First-principles data

Within r²SCAN, H5Li2Ni [Cmcm] is found to have an E_hull of 49 meV/atom, a cohesive energy of the solid of 2.69 eV per atom and a mass density of 2.02 g/cm^3.